1. La2FeAlO6 (C2/m): DFT-r2SCAN (remark: not the ground state) unit-cell parameter a 9.456 Å, b-axis lattice constant 5.452 Å, c 5.500 Å
2. tetragonal Ti₂FePt (P4/mmm, no. 123), Ta_Ti, 1 in every 16 substituted: DFT-r2SCAN unit-cell parameter a 2.865 Å, c 6.893 Å, ⟨d⟩ from the doped site to its 13 NNs 2.780 Å, volume change per atom 0.496 %
3. hexagonal ruthenium trioxide (P6₃22, no. 182): DFT-r2SCAN unit-cell parameter a 4.722 Å, c 4.340 Å, crystal density 5.907 g cm⁻³, average nearest-neighbour interatomic distance 1.880 Å, shortest interatomic distance d_min 1.880 Å
4. tetragonal copper aluminate (I4₁/amd, no. 141), Sn_Cu, 1 in every 4 substituted: DFT-PBEsol unit-cell parameter a 5.776 Å, c 8.159 Å, ⟨d⟩ from the doped site to its 4 NNs 1.970 Å, volume change per atom 3.232 %
5. zinc-blende CdTe (F-43m), Pt substituting for Cd, 1 in 16: DFT-r2SCAN unit-cell parameter a 6.518 Å, ⟨d⟩ from the doped site to its 4 NNs 2.624 Å, volume change per atom -1.791 %
6. triclinic ordered Cd₀.₅Zn₀.₅Te (P1, no. 1), Li_Zn (site 1 of 3), 1 in every 6 substituted: DFT-r2SCAN unit-cell parameter a 4.425 Å, b-axis lattice constant 7.381 Å, c 11.89 Å, ⟨d⟩ from the doped site to its 4 NNs 2.702 Å, volume change per atom -0.022 %
7. tetragonal Sr₂MnRh₄Sb₃ (P4̄m2, no. 115): DFT-r2SCAN (remark: not the ground state) unit-cell parameter a 4.392 Å, c 11.02 Å
8. CaAg2Sn (Pmmn): DFT-PBEsol unit-cell parameter a 4.875 Å, b-axis lattice constant 6.583 Å, c 5.285 Å, crystal density 7.334 g cm⁻³, average nearest-neighbour interatomic distance 2.933 Å, shortest interatomic distance d_min 2.906 Å
9. Pb4Sn3S2Te5 (P1): DFT-PBEsol unit-cell parameter a 4.402 Å, b-axis lattice constant 9.870 Å, c 10.79 Å
10. tetragonal CuZr₂Sb₃ (P4̄m2, no. 115), As_Sb (8-fold site), 1 in every 12 substituted: DFT-PBEsol unit-cell parameter a 3.861 Å, c 8.506 Å, ⟨d⟩ from the doped site to its 8 NNs 2.773 Å, volume change per atom -1.423 %
11. In7NP6 (Cm): DFT-r2SCAN unit-cell parameter a 7.085 Å, b-axis lattice constant 4.091 Å, c 23.55 Å
12. hexagonal Y₅Si₃ (P6₃/mcm, no. 193), Cr_Y (15-fold site), 1 in every 20 substituted: DFT-PBEsol unit-cell parameter a 8.321 Å, c 6.284 Å, ⟨d⟩ from the doped site to its 15 NNs 3.410 Å, volume change per atom -1.572 %
13. monoclinic Ti₃VC₃N (Cm, no. 8): DFT-r2SCAN unit-cell parameter a 5.219 Å, b-axis lattice constant 3.013 Å, c 9.958 Å, crystal density 5.268 g cm⁻³, average nearest-neighbour interatomic distance 2.113 Å, average distance between V and its 6 nearest neighbours 2.099 Å
14. rhombohedral Pd₅In (R32, no. 155), Ag_Pd (next to 2 In and 10 Pd), 1 in every 20 substituted: DFT-r2SCAN unit-cell parameter a 4.846 Å, c 13.92 Å, ⟨d⟩ from the doped site to its 12 NNs 2.826 Å, volume change per atom 0.639 %
15. tetragonal Ba₄Zr₃O₁₀ (I4/mmm, no. 139), P_O (site 3 of 4), 1 in every 20 substituted: DFT-r2SCAN unit-cell parameter a 4.210 Å, c 31.37 Å, mean dopant–nearest-neighbour distance 2.682 Å, volume change per atom 3.962 %
16. rhombohedral Ca₃ZnMnO₆ (R3̄c, no. 167), Cu_Zn, 1 in every 4 substituted: DFT-r2SCAN (remark: not the ground state; doubtful) unit-cell parameter a 9.115 Å, c 10.58 Å, ⟨d⟩ from the doped site to its 6 NNs 2.196 Å, volume change per atom 0.145 %